{"formula": "Aurivillius-phase SrBi2Ta2O9", "sg": "Cmc21, no. 36", "case": "substitutional Ce impurity at the Ta site", "xc": "HSE06", "remark": "not checked against measurements", "highest stable charge [e]": 1, "lowest stable charge [e]": -1}
{"formula": "zinc-blende BP", "sg": "F-43m", "case": "interstitial Ag", "xc": "DD-RSH-CAM", "remark": "a lower state may be missing; this method missed its lab check", "highest stable charge [e]": 1, "lowest stable charge [e]": 0.00}